Calculated properties

[rev-vdW-DF2] SiHCl3(ads) → SiCl3(ads) + H(ads) on the Rh(211) surface (remark: not checked against measurements): reaction energy at infinite separation of the adsorbed species = -1.77 eV